Computed values

[r2SCAN with HSE06 band edges] 3C-gallium phosphide, substitutional silicon impurity at the gallium site: unpaired-spin count for q = +1 = 0.00, unpaired-spin count for q = 0 = 1